{"compound": "bare a-Al2O3", "system": "surface Al atom (bonded to 3 O, and to C of the adsorbate; 0.2 Å below the adsorbate-free surface's top heavy atom) beside reacted AlMe3 (split into C2H6Al (on Al and O) and CH3 (on Al)), coverage 0.90 × 10¹⁴ cm⁻²", "method": "PBEsol ΔSCF on r²SCAN+rVV10 geometries", "remark": "its lab check passed, but had no case like this; one small patch, and a learned potential made the glass; other products may be lower", "ΔE_B(Al 2p3/2) relative to the substrate line [eV]": 0.37}